* VAlNAs (#156): GGA-PBEsol magnetization M 0.51 μB/atom